## NbMo<sub>2</sub> [P-3m1, No. 164], (0001)-plane biaxial strain: +3.6%
PET-OMAD-S (machine-learned potential) results
remark: without LO-TO splitting
highest phonon wavenumber at q = 0 (without LO–TO splitting): 209 cm^-1

## Fe<sub>2</sub>PtNi<sub>5</sub> [Pmmm, No. 47]
EAM (force field) results
compression modulus: 175 GPa

## Sn<sub>2</sub>SeCTe<sub>5</sub> [P3m1, No. 156], at 2 GPa
LDA results
volume per atom: 25.6 A^3/atom

## ordered MgS<sub>0.5</sub>Se<sub>0.5</sub> [P4/mmm, No. 123], -1.5% axial strain in the [110] direction
MACE-MPA-0 (machine-learned potential) results
E(ε) − E(0): 1.535 meV per atom
σ<sub>uniaxial</sub> (tensile > 0): -1.739 GPa